DFT results

Formula, Symmetry, Theory, Remark, Mean distance from the Hf site to its first shell of neighbours [Å]
NaBiHf2O6, P4mm, DFT (PBE), doubtful, 1.962
Hf2Mo2S3Te5, Pm, r2SCAN+D3(BJ), -, 2.700